Simulation summary

* m-hafnium oxide, native Hf interstitial, charge 0, atom: Hf with 6 O at 2.11 to 2.73 Å and 3 Hf at 2.58 to 2.85 Å, part of the defect: r²SCAN ΔSCF (remark: such values missed their lab check, which had only other elements; the frozen core may make Hf's shifts 10 to 20% too large) binding-energy shift of the Hf 4f photoemission peak from its position in the defect-free material -3.20 eV, initial-state Hf 4f binding-energy shift with respect to the pristine crystal -2.21 eV, final-state contribution to the Hf 4f core-level shift relative to the perfect crystal -0.99 eV
* copper (Fm-3m, #225), B-B pair (interstitial B), 108-atom host supercell, solutes separated by 4.29 Å, no host atom adjacent to both, 6 copper atoms around each boron: RPBE on rescaled r²SCAN geometries (remark: not checked against measurements; the lone B has another site of nearly the same energy; the interaction reaches far, so further shells and periodic images may matter; may not be converged with the k-mesh) binding energy (positive for attraction) 0.083 eV
* free-standing puckered SnS ML with O at one S site: DFT-HSE06 (remark: depends on the cell's size; not checked against measurements) E_f (q = 0) relative to O2 gas and α-S -1.21 eV
* V_O in low-density a-InGaZnO4 (5.24 g/cm³), realization no. 5 of the 168-atom cell: HISS (remark: a learned potential made the glass; not checked against measurements; corrected for the glass's own relaxation) (+2/0) charge transition level below the conduction band minimum, between the most stable site of each charge state 0.13 eV
* dititanium nitride (P42/mnm, #136), Al incorporated on the Ti sublattice, rich limits from the elemental reference phases or the onset of spontaneous vacancy formation, neglecting secondary compound phases: PBEsol on r²SCAN geometries (remark: not checked against measurements) solution energy of Al under Ti-rich conditions, relative to bulk Al 1.89 eV, solution energy of Al under N-rich conditions, relative to bulk Al -0.32 eV
* splitting of a free AsO2Br molecule into neutral AsOBr and O fragments: CCSD(T)//ωB97X-D3(BJ) (remark: not checked against measurements) energy required to break the bond at T = 0 K 2.95 eV
* the gas-phase ligand exchange SiBr4 + Si2H6 → SiHBr3 + SiH3SiH2Br: CCSD(T)//ωB97X-D3(BJ) (remark: not checked against measurements) ΔHr(T = 298 K) -5.2 kJ mol⁻¹
* zirconium (P63/mmc, #194), slip by 1/3[1-100] on (0001), 2% biaxial tensile strain in the plane: RPBE on r²SCAN geometries (remark: not checked against measurements) unstable stacking-fault energy, relaxed only along the normal 308 mJ/m², γ-surface energy at the full slip vector, atoms relaxed only perpendicular to the slip plane 245 mJ/m²
* (benzene)(1,3-cyclohexadiene)ruthenium adsorbed on amorphous Si2N2O with 1.7 NH2, 3.4 OH and 3.4 NH per nm², not dissociated, surface concentration 0.85E14 cm-2: r²SCAN+rVV10 (remark: one small patch, and a learned potential made the glass; the surface is metastable, as it has a lower form) sum of the net atomic Bader charges over the adsorbate 0.02 e, E_vac(after adsorption) − E_vac(before adsorption) -0.08 eV
* the reaction RhCl(CO)2* + H* → Rh(CO)2* + HCl* on Rh(111) precovered with 11.9 H per nm², 1.01 nm² cell: optB88-vdW//rev-vdW-DF2 (remark: the same calculation in rev-vdW-DF2 missed its lab check on clean surfaces' barriers; no saddle was found on the path) Ea along the proposed path (from separately adsorbed reactants) 1.28 eV
* wurtzite GaN with Zn on 16.7% of the cation sites and Hf on 16.7% of the cation sites, (0001) film at +2% biaxial strain, one quasi-random Ga32Zn8Hf8N48 cell, single domain: DFT-PBEsol (remark: not checked against measurements) elastic stiffness constant C11 262 GPa, elastic stiffness constant C12 111 GPa, elastic stiffness constant C13 102 GPa, elastic stiffness constant C33 218 GPa, elastic stiffness constant C44 79 GPa
* lanthanum- and scandium-doped Pca2_1 HfO2 with the two dopants on 6.25% and 6.25% of the cation sites respectively and 3.12% of the O sites vacant for charge compensation, cell and ions relaxed to zero stress, single Hf28La2Sc2O62 SQS cell: r²SCAN+rVV10 volume per cation 33.66 Å^3, mean polar shift of the anions from ideal fluorite positions 0.266 Å
* bixbyite In2O3 (Ia-3), Na on In's site, on the 24d site with 6 O neighbours at a mean 2.19 Å: DD-RSH-CAM (remark: this charge state isn't settled) minimum Na–O interatomic distance in charge state +4 2.10 Å, Na dopant offset from the lattice site at q = +4 0.78 Å, minimum Na–O interatomic distance in charge state +2 2.17 Å, Na dopant offset from the lattice site at q = +2 0.37 Å, minimum Na–O interatomic distance in charge state +1 2.18 Å, Na dopant offset from the lattice site at q = +1 0.36 Å
* Ni(CH3C(CH2)CH3)(tmeda)Cl adsorbed on Al/Ni-terminated NiAl(110), tmeda: tetramethylethylenediamine: r²SCAN+rVV10//rev-vdW-DF2 (remark: the same calculation in rev-vdW-DF2 missed its lab check) ΔE_form, energy zero set by solid Ni and CH4, NH3, HCl and H2 gases 8.03 eV
* adsorbed Si atom on Hf/Si-terminated HfSi(110) (FeB type), without surface reconstruction: r²SCAN + transition-state theory with r²SCAN vibrations (remark: this method missed its lab check on pure metals' adatoms; another, rearranged cut of this plane is lower; this ideal face wouldn't be stable in equilibrium) log10 D_defect (cm²/s) at 300 °C, ∥ [001] -14.3
* gas-phase dissociative electron attachment e⁻ + SiF4(NMe3) → SiF3(NMe3)⁻ (as loosely held pieces) + F: r²SCAN-D4//ωB97X-D3(BJ) (remark: not checked against measurements) thermochemical threshold at 0 K 4.98 eV
* hydroxylated alpha-phase Al2O3 (0001) with 15.3 × 10¹⁴ bridging OH groups per cm², Ga atom (in C4H10Ga; bonded to 2 C, and to 2 O of the surface) of the adsorbed product of the step O-H* + GaEt3 → O-GaEt2* + C2H6, surface concentration Γ = 0.73 nm⁻²: HSE06 ΔSCF on r²SCAN+rVV10 geometries (remark: its lab check passed, but had no case like this; its calibration, in a metal, may not carry over; the product may have lower forms) BE(Ga 2p3/2) relative to E_vac of the surface prior to adsorption (single-line experimental calibration) 1120.73 eV
* Cl in place of one Si atom 2.3 Å below the Mo/Si-terminated tetragonal MoSi2(110) surface: rev-vdW-DF2 Cl height above the topmost atoms of the clean surface -2.13 Å, off-center displacement of Cl 0.13 Å, r(Cl–nearest Mo) 2.36 Å, r(Cl–nearest Si) 2.74 Å, Bader net atomic charge Q(Cl) -0.66 e, maximum atomic displacement d_max in the host 0.36 Å
* wurtzite GaN alloyed with Sc at 25% of the cation sites, cell and ions relaxed to zero stress, single Ga36Sc12N48 SQS cell: DFT-HSE06 (remark: the same calculation in r2SCAN+rVV10 missed its lab check) in-plane optical dielectric constant (perpendicular to c) 5.30, high-frequency relative permittivity ε∞ along c 5.45
* wurtzite gallium nitride, interstitial H atom neighboring Al incorporated on the Ga sublattice, charge -1, Cs symmetry, local vibrational mode: the 5th highest of 6, in a phonon gap: DFT-r2SCAN angle of the mode eigenvector to the crystallographic c axis at the defect's aluminum atom 66 °
* aqueous cleavage of the Si-H bond of Si(OSiH3)2(SiH3)-H (a cluster model of silicon's native oxide) by F⁻, microsolvated by 3 extra waters, 1 mol/L etchant, associative route: ωB97M-V/SMD//B3LYP-D4 (remark: this method missed its lab check) gas-phase electronic energy component of the Gibbs free energy of activation at 25 °C -57.8 kJ mol⁻¹, implicit solvation contribution to the free energy barrier at 25 °C 68.0 kJ mol⁻¹, zero-point energy contribution to the Gibbs free energy of activation at 25 °C -3.3 kJ mol⁻¹, ΔH‡_thermal (25 °C, excl. ZPE) -4.3 kJ mol⁻¹, entropic contribution (−TΔS‡) to the Gibbs free energy of activation at 25 °C 68.7 kJ mol⁻¹
* amorphous In-Ga-Zn-O (In:Ga:Zn = 2:1:3), O atom (bonded to 2 Ga and 1 Zn; to 1 In, 2 Ga and 1 Zn without the defect; 2.49 Å from the defect) at an O vacancy (charge +2; the missing O was bonded to 2 In and 2 Zn; nearest metals Zn at 2.5 Å, Zn at 2.5 Å, In at 2.5 Å, In at 3.0 Å and Zn at 3.1 Å): HSE06 on r²SCAN geometries (remark: such values missed their lab check; a learned potential made the glass) ¹⁷O NMR quadrupolar coupling parameter C_Q 3.41 MHz
* K–Lu pair (neutral atoms, isolated), lowest-energy electronic solution found, interaction potential in units of the bare nucleus–nucleus Coulomb energy: scalar-relativistic r²SCAN (remark: not checked against measurements) screening function at an interatomic distance of 2.2 Å 0.000252, screening function at an interatomic distance of 2.4 Å 0.000141, screening function at an interatomic distance of 2.6 Å 6.91e-05, screening function at an interatomic distance of 2.8 Å 2.22e-05, screening function at an interatomic distance of 3 Å -5.27e-06, screening function at an interatomic distance of 3.25 Å -1.72e-05
* amorphous In-Ga-Zn-O (In:Ga:Zn = 3:2:1), O atom (neighbours Ga at 1.88 Å (which has 4 O), In at 2.30 Å (6 O), In at 2.36 Å (6 O), In at 2.54 Å (6 O); H at 2.13 Å; 2.13 Å from the defect) at interstitial H (charge 0; as H on metal; nearest metals Ga at 1.9 Å, In at 2.4 Å, In at 2.5 Å, In at 2.6 Å and Ga at 2.9 Å): LAK on r²SCAN geometries (remark: a learned potential made the glass; this form is never the stable one in HSE06) s-projected atomic spin population (PAW sphere) 0.006 electrons, p-orbital spin population in the atom's PAW sphere 0.180 electrons
* gas-phase ion-pair formation e⁻ + OsMe2 → OsMe⁺ + CH3⁻ + e⁻: PBE0-D3(BJ)//ωB97X-D3(BJ) (remark: not checked against measurements) thermochemical threshold at 0 K 10.49 eV
* α-aluminum fluoride (R-3c, #167), Ru incorporated on the Al sublattice: DD-RSH-CAM minimum Ru–F interatomic distance in charge state -1 2.01 Å, Ru dopant offset from the lattice site at q = -1 0.01 Å, minimum Ru–F interatomic distance in charge state -2 2.23 Å, Ru dopant offset from the lattice site at q = -2 0.00 Å
* amorphous In-Ga-Zn oxide (In:Ga:Zn = 1:3:6), O atom (neighbours Ga at 1.80 Å (which has 4 O), Zn at 1.93 Å (4 O), Zn at 1.99 Å (4 O); 3.05 Å from the defect) at interstitial H (charge -1; as H on metal; nearest metals Ga at 1.6 Å, Zn at 2.0 Å, Zn at 2.1 Å, Zn at 3.2 Å and Zn at 3.3 Å): r²SCAN ΔSCF (remark: not checked against measurements; a learned potential made the glass; usually not the lowest form at this charge; without the cell's charged background, about 0.2 eV higher per unit of positive charge) oxygen 1s core-level binding energy minus its mean value in the film without defects -0.46 eV
* dissociation of an isolated SiHF2Cl molecule into SiHF2 and Cl⁻ upon capture of a free electron: r²SCAN-D4//ωB97X-D3(BJ) (remark: not checked against measurements) thermochemical threshold at 0 K 1.34 eV
* bare RuAl(110), P atom (bonded to 3 Cl, and to Ru of the surface) of intact adsorbed PCl3, coverage 1.00 per nm²: PBEsol ΔSCF on r²SCAN+rVV10 geometries (remark: its lab check passed, but had no case like this; at best metastable, as a reacted form is lower) P 2p3/2 binding energy (referenced to the Fermi level, calibrated to one measured line) 131.50 eV
* Al13 Ba7 (P-3m1, #164), cell and coordinates from the r²SCAN meta-GGA: r²SCAN + Boltzmann transport with a constant relaxation time (remark: this method missed its lab check on Hall coefficients for a constant mean free path; a component's sign depends on the scattering that is assumed; so anisotropic that a polycrystal's value can lie far from the mean) normal Hall coefficient at 295 K (low field along a, negative for n-type conduction) 6.77 ×10⁻¹⁰ m³/C, ordinary Hall resistivity per unit field ρH/B at 295 K for weak B along c (negative for electron-like conduction) -2.31 ×10⁻¹⁰ m³/C, orientationally averaged weak-field ordinary Hall coefficient at 295 K 3.74 ×10⁻¹⁰ m³/C
* Cu(hfac)(vtms) adsorbed on Al-terminated θ-CuAl2(001), hfac: hexafluoroacetylacetonate, vtms: vinyltrimethylsilane, SiC5H12: r²SCAN+rVV10//rev-vdW-DF2 (remark: the same calculation in rev-vdW-DF2 missed its lab check on binding energies) G_ads (harmonic), 10 Pa, 200 °C -2.04 eV, G_ads (harmonic), 10 Pa, 300 °C -1.72 eV, G_ads (harmonic), 10 Pa, 400 °C -1.41 eV
* 4H-silicon carbide, interstitial H atom neighboring Al incorporated on the Si sublattice, 4H polytype, charge -1, spin 1/2, on the quasi-cubic site of Si, about Cs symmetry, nucleus: C with 4 Si at 1.88 to 1.91 Å, 2.3 Å from the atom with the most spin: r²SCAN on HSE06 geometries (remark: this charge is never the stable one; in a test radical the isotropic part was over 25% off the all-electron value) isotropic HFCC for ¹³C 19.8 MHz, ¹³C anisotropic hyperfine parameter b (A∥ = a + 2b) 4.00 MHz